Calculations on Cd4SnGeO8 (C2/m) (+1.5% biaxial strain in the (010) plane, other dimensions held) with MACE-MPA-0 (machine-learned potential) (remark: without LO-TO splitting) yield a highest zone-center phonon frequency of 573 cm-1.